Computed values

ZnNi3Mg2 (space group P6_3/mmc, hexagonal), (10-12) surface plane, non-spin-polarized by r2SCAN meta-GGA -> E_surf 1.6 J m-2
antiperovskite PbNd3N by r2SCAN meta-GGA -> second-highest principal plasma energy divided by the highest 1, solar-weighted absorptance of a planar surface 49 %, visible light transmittance of a film 10 nm thick 33 %, plasmonic quality factor −ε1/ε2 at 633 nm 0.00, reflectance at 633 nm 47 %, polarization contrast in reflectance at 633 nm 0 points